DFT results

* substitutional Ga on the Pd site in amorphous Pd80Si20, mean of the per-site values: RPBE on r²SCAN geometries (remark: the same calculation in r2SCAN missed its lab check; a learned potential made the glass; some hops end in hardly any well; only 1 site gave a value; sites were chosen for an easy hop of the host's atom) ΔQ relative to Pd self-diffusion (ΔEm − Eb, vacancy mechanism, Eb > 0 for attraction) -0.15 eV